DFT results

Calculations on IrCoVSi₃ (space group #160) (2 + 2 superlattice) with SevenNet-0 (machine-learned potential) yield an atomic volume of 14.6 Å³/atom.